Zr3AlC2 MAX phase, Cr_Al center, substituted fraction x = 1/6 / r2SCAN meta-GGA / substitution energy E_sub 1.98 eV
MgCd4O5 (space group I4/m, tetragonal) / MACE-MPA-0 (machine-learned potential) / V/N 12.9 A^3/atom